DFT results

monoclinic ordered Ge$_{0.25}$Si$_{0.75}$C (#8); r2SCAN; near-Fermi-level density of states (DOS, window half-width ≈ 0.2 eV) 0.148 states/eV per atom
tetragonal Hf$_{3}$Ge$_{2}$ (#127); LDA; near-Fermi-level density of states (DOS, window half-width ≈ 0.2 eV) 0.714 states/eV per atom
trigonal TaZrN$_{2}$ (#156), under 6 GPa; LAK; near-Fermi-level density of states (DOS, window half-width ≈ 0.2 eV) 0.677 states/eV per atom; Fermi velocity averaged over the Fermi surface 2.981 10⁵ m/s
Zr4PtZn (C2/m); PBE; near-Fermi-level density of states (DOS, window half-width ≈ 0.2 eV) 0.695 states/eV per atom
hexagonal Pd$_{3}$Ni$_{3}$GeSi$_{2}$ (#174), (0001) plane strained biaxially by +1.6%; PBE; near-Fermi-level density of states (DOS, window half-width ≈ 0.2 eV) 0.240 states/eV per atom
MoSnS4, sheet; RPBE; near-Fermi-level density of states (DOS, window half-width ≈ 0.2 eV) 0.369 states/eV per atom
tetragonal Sr$_{2}$Ti$_{2}$As$_{2}$OF$_{2}$ (#139); LAK; near-Fermi-level density of states (DOS, window half-width ≈ 0.2 eV) 0.387 states/eV per atom
orthorhombic InBAl$_{2}$Sb$_{4}$ (#25); PBEsol; near-Fermi-level density of states (DOS, window half-width ≈ 0.2 eV) 0.037 states/eV per atom
bcc molybdenum; PBEsol; near-Fermi-level density of states (DOS, window half-width ≈ 0.2 eV) 0.620 states/eV per atom; Fermi velocity averaged over the Fermi surface 7.937 10⁵ m/s; shear modulus (VRH average) 124.8 GPa; Young's modulus E in the Hill approximation 326.0 GPa; second-order elastic constant C$_{11}$ 492.2 GPa; second-order elastic constant C$_{12}$ 173.8 GPa; vs measured: shear modulus = 120 GPa (polycrystal, arc-cast), Young's modulus = 324 GPa (wire), C11 = 460 GPa (bcc, single crystal, 298 K), C12 = 176 GPa (bcc, single crystal, 298 K)
tetragonal TaVS$_{5}$ (#107), under 4 GPa; PBE; near-Fermi-level density of states (DOS, window half-width ≈ 0.2 eV) 0.524 states/eV per atom
Au3AgSn4 (P2/m); PBE; near-Fermi-level density of states (DOS, window half-width ≈ 0.2 eV) 0.367 states/eV per atom
TaNbAsP (Pmm2), +0.75% biaxial strain in the (001) plane; revTPSS (remark: doubtful); near-Fermi-level density of states (DOS, window half-width ≈ 0.2 eV) 0.098 states/eV per atom
tetragonal ScAu$_{2}$ (#139); PBEsol; near-Fermi-level density of states (DOS, window half-width ≈ 0.2 eV) 0.352 states/eV per atom; Fermi velocity averaged over the Fermi surface 5.750 10⁵ m/s
orthorhombic ordered TiNbSi$_{1.5}$Ge$_{0.5}$ (#25); optB88-vdW; near-Fermi-level density of states (DOS, window half-width ≈ 0.2 eV) 0.488 states/eV per atom
orthorhombic Hf$_{4}$CN$_{3}$ (#65), uniaxial strain ε = +3% along [100]; PBEsol; near-Fermi-level density of states (DOS, window half-width ≈ 0.2 eV) 0.251 states/eV per atom; strain-induced change in total energy 13.52 meV per atom; uniaxial normal stress (compression negative) 12.21 GPa
LiZnH2 (P4/mmm); LAK; near-Fermi-level density of states (DOS, window half-width ≈ 0.2 eV) 0.149 states/eV per atom